We ran r²SCAN on the S<sub>O</sub>-Sn<sub>Hf</sub> complex in baddeleyite-type hafnia (q = +2, 3-fold coordinated O site, host O–Hf bond lengths 2.04–2.14 Å) (remark: such values missed their lab check) and found that its initial-state O 1s core-level binding energy shift relative to the pristine crystal for an atom 3.2 Å from the defect center is 0.56 eV, its initial-state O 1s core-level binding energy shift relative to the pristine crystal for an atom 3.3 Å from the defect center is 0.36 eV, its initial-state O 1s core-level binding energy shift relative to the pristine crystal for an atom 3.7 Å from the defect center is 0.69 eV, its initial-state ΔE<sub>B</sub>(O 1s), defective minus perfect crystal, for a single atom 3.8 Å from the defect centre (lower signed value of 2 site types there) is 0.35 eV, its initial-state chemical shift of the oxygen 1s binding energy, referenced to the perfect lattice, for the atom with the higher value of 2 distinct kinds lying 3.8 Å from the centre of the defect is 0.62 eV and its initial-state O 1s core-level binding energy shift relative to the pristine crystal for an atom 4.1 Å from the defect center is 0.36 eV.